First-principles data

Within r2SCAN with a full core hole, an O atom (neighbours Ga at 1.87 Å (which has 4 O), Ga at 1.90 Å (4 O), In at 2.13 Å (5 O); 2.42 Å from the defect) at an O vacancy (charge +2; the missing O was bonded to 3 In and 1 Ga; nearest metals In at 2.2 Å, Ga at 2.4 Å, In at 2.4 Å, In at 2.6 Å and Ga at 3.4 Å) in InGaZnO4 in the amorphous phase (1 eV broadening, energy scale calibrated to ZnO's measured peak) (remark: not checked against measurements; a learned potential made the glass) is found to have an O K-edge XAS peak cross-section (1st of 3 peaks) of 1.13 Mb, a peak absorption cross section at the oxygen K edge (2nd peak out of 3) of 1.14 Mb and a peak absorption cross section σ_peak at the oxygen K edge (3rd peak out of 3) of 0.70 Mb.